formula, symmetry, case, functional, remark, result
calcium ferrite-type CaAl2O4(100), "Pnma, orthorhombic", "outermost layer Ca, subsurface O, from the bulk band edges", DFT-HSE06, -, E_vac − E_CBM -1.1 eV
La2Mg4IrPd(100), "Amm2, orthorhombic", "outermost layer a half layer of Mg, subsurface Mg and LaIr and, on the other side, outermost layer a half layer of Mg, subsurface LaPd", DFT-r2SCAN, -, averaged surface energy E_surf 0.99 J/m^2; directionally averaged mean tensile surface stress f 0.9 N/m
MnSiON(100), "Pca2_1, orthorhombic", "outermost layer Mn, subsurface Si", DFT-r2SCAN, -, tensile surface stress τ averaged over in-plane directions -2.5 N/m
BaRhGe3(101), "I4mm, tetragonal", "outermost layer Ba, subsurface Ge and Rh", DFT-r2SCAN, -, work function Φ 1.8 eV
TlHgAsS3(111), "Cmce, orthorhombic", "outermost layer S, subsurface TlS", r2SCAN+rVV10, -, specific surface energy 0.3 J/m^2
Ga4AsP3, "P-43m, cubic", P-on-Ga antisite, r2SCAN with HSE06 band edges, -, "PL FWHM (300 K, electron capture, initial charge +2) 0.30 eV"
InGaN2, "I-42d, tetragonal", "N-on-Ga antisite, atomic chemical potentials pinned by the products of host decomposition", r2SCAN with HSE06 band edges, -, formation energy ΔEf with the Fermi level at the center of the bandgap 5.80 eV
SrS2, "I4/mcm, tetragonal", Cl-on-S substitution, r2SCAN with HSE06 band edges, further charges may be stable, charge-state transition level (0/−1) referenced to the VBM 0.94 eV; charge-state transition level (0/−1) under the CBM 1.41 eV
Si2(CN2)N2, Aea2, Zr on C's site, DD-RSH-CAM, -, charge-state transition level (+2/+1) referenced to the VBM 1.22 eV; charge-state transition level (+2/+1) under the CBM 6.25 eV; charge-state transition level (+1/0) referenced to the VBM 2.90 eV; charge-state transition level (+1/0) under the CBM 4.57 eV
KCu4AsS4, "P2_1, monoclinic", Se-on-As substitution, r2SCAN with HSE06 band edges, further charges may be stable, "E_ZPL (electron capture, initial charge +1) 1.18 eV; lattice reorganization energy λ (e⁻ capture, initial q = +1) 0.17 eV; avg. phonon energy (e⁻ capture at q = +1) 53 meV; classical NMP barrier (e⁻ capture, initial charge state +1) 1.50 eV; photoluminescence peak energy for radiative recombination of a conduction-band electron with the defect in charge state +1 1.01 eV; PL FWHM (300 K, electron capture, initial charge +1) 0.25 eV"
Ba3(AsO4)2, R-3m, "Si on As's site, in the growth that favours it most", r2SCAN with HSE06 band edges, further charges may be stable, formation energy ΔEf with the Fermi level at the center of the bandgap -0.11 eV
Lu2Cu(SO4)2(TeO3)2, P-1, "(01-1) surface, ending in O over O, half a plane of S, O, O and Lu", DFT-r2SCAN, -, tensile surface stress τ averaged over in-plane directions 0.6 N/m
Y2FeCoSi2(103), "P-4m2, tetragonal", "outermost layer Si, subsurface Y, Fe (out of YFe) and Si and, on the other side, outermost layer Si, subsurface Y (out of YFe), Co and Si", DFT-r2SCAN, -, averaged surface energy E_surf 1.42 J/m^2; directionally averaged mean tensile surface stress f 0.6 N/m
BaHo2PdO5(100), "P4/mbm, tetragonal", "outermost layer Ho, subsurface 2 O, from the bulk band edges", DFT-r2SCAN, 4f levels left out, ionisation energy 3.1 eV
Ba2Y0.5Tm0.5RuO6, Fm-3m, random alloy, DFT-HSE06, 4f levels left out, computed energy band gap 2.2 eV
tetragonal AgInSe2, -, Sn-on-In substitution, DFT-HSE06, further charges may be stable, charge-state transition level (+1/0) referenced to the VBM 0.92 eV; charge-state transition level (+1/0) under the CBM 0.01 eV
SrPTe3, "P2_1/c, monoclinic", C-on-P substitution, r2SCAN+rVV10 with HSE06 band edges, -, charge-state transition level (0/−1) referenced to the VBM 0.53 eV; charge-state transition level (0/−1) under the CBM 1.32 eV
LaZnPO, P4/nmm, C on P's site, r2SCAN with HSE06 band edges, further charges may be stable, charge-state transition level (0/−1) referenced to the VBM 0.47 eV; charge-state transition level (0/−1) under the CBM 0.96 eV
AgCu2TaSe4, "P-42m, tetragonal", "interstitial H atom, growth conditions giving the lowest defect formation energy", r2SCAN+rVV10 with HSE06 band edges, -, E_form at the VBM (q = +1) 1.23 eV; E_form at the VBM (q = 0) 2.05 eV; E_form at the VBM (q = -1) 3.33 eV
RbVO(PO4), P212121, "(100) surface, ending in O over 2 O, from the bulk band edges", r2SCAN+U, -, ionisation energy 5.9 eV
alpha-ZnP2, P43212, "(101) surface, ending in Zn (out of ZnP) over P (out of ZnP) and P, from the bulk band edges", DFT-HSE06, -, E_vac − E_CBM 3.4 eV
novgorodovaite (Ca2(C2O4)Cl2·2H2O), -, "C vacancy, atomic chemical potentials pinned by the products of host decomposition", r2SCAN with HSE06 band edges, further charges may be stable, formation energy ΔEf with the Fermi level at the center of the bandgap 3.42 eV
CdZn4Te4Se, Imm2, "Te vacancy, site 4d at 0 0.1 0.28", r2SCAN+rVV10 with HSE06 band edges, -, ZPL energy for hole capture by the +1 charge state 1.10 eV; Franck–Condon relaxation energy on hole trapping by the +1 charge state 0.94 eV; mean phonon energy of the q → q + 1 hole-capture transition with q = +1 9 meV; lower bound on the electron–phonon coupling strength (Huang–Rhys S) for hole capture at defect charge +1 101.7; classical barrier for nonradiative hole capture in charge state +1 0.01 eV
diamond-cubic Si, "Fd-3m, cubic", "migration of the Hf interstitial, q=+1, unpaired electrons: 3", DFT-r2SCAN, "If the spin changes on the way, to 1 unpaired electrons, the barrier in r2SCAN could be as low as 2.18 eV; If the spin changes on the way, to 1 unpaired electrons, the barrier in HSE06 could be as low as 2.21 eV", barrier to long-range migration in three dimensions 2.47 eV
LaAlO3, Cmcm, "O vacancy, site 8f at 0 0.31 0.09, in the growth that favours it most", r2SCAN with HSE06 band edges, -, formation energy ΔEf with the Fermi level at the center of the bandgap 0.22 eV
GdCuGe(10-10), "P6_3/mmc, hexagonal", "outermost layer 2 Gd, subsurface CuGe and, on the other side, outermost layer CuGe, subsurface CuGe", DFT-r2SCAN, -, averaged surface energy E_surf 1.87 J/m^2; directionally averaged mean tensile surface stress f 0.4 N/m
In3GaP4, "P-43m, cubic", "Ga-on-In antisite, growth conditions giving the lowest defect formation energy", r2SCAN with HSE06 band edges, -, E_form at the VBM (q = 0) 0.10 eV
YBO2Se, "Cmc2_1, orthorhombic", "O vacancy, 4a site at (0, 0.03, 0.08)", r2SCAN with HSE06 band edges, -, number of unpaired electrons in the 0 charge state 0.00; number of unpaired electrons in the -1 charge state 1
TiGe2O6, C2/c, Nb on Ti's site, DFT-HSE06, -, charge-state transition level (+1/0) referenced to the VBM 4.24 eV; charge-state transition level (+1/0) under the CBM 0.88 eV
GaAl2N3, "Cm, monoclinic", "N-on-Al antisite, 2a site at (0.67, 0, 0.33)", r2SCAN with HSE06 band edges, further charges may be stable, charge-state transition level (+2/+1) referenced to the VBM 0.98 eV; charge-state transition level (+2/+1) under the CBM 3.71 eV; charge-state transition level (+1/0) referenced to the VBM 2.30 eV; charge-state transition level (+1/0) under the CBM 2.38 eV; charge-state transition level (0/−1) referenced to the VBM 2.62 eV; charge-state transition level (0/−1) under the CBM 2.06 eV
ceria (CeO2), -, Ce vacancy, r2SCAN with HSE06 band edges, -, number of unpaired electrons in the -4 charge state 0.00
BaCaCr2O8(10-10), "P-3m1, trigonal", "outermost layer O (out of CrO2), subsurface CrO (out of CrO2) and 2 O", DFT-r2SCAN, -, height of occupied surface states above the valence-band maximum (VBM) 0.76 eV; tensile surface stress τ averaged over in-plane directions -0.4 N/m